Simulation summary

CuAl (No. 12), F at a vacancy of Cu near Cu on Al's site, replacing one 2d Al atom, cell with β = 125° by RPBE (remark: not checked against measurements) -> formation energy relative to that of off-center F on Al's site, at the 2d Al site -0.62 eV